compound, space group, theory, remark, bulk modulus B0 [GPa]
Ge7Pb, P-4m2, HSE12, -, 65
C3Ta5Zr, P3m1, MACE-MPA-0 (machine-learned potential), doubtful: the cell is unstable against strain in DFT, 245
Al2InP2Sb, Imm2, r²SCAN, -, 70
CrMo4, R-3m, PET-OMat-S (machine-learned potential), -, 240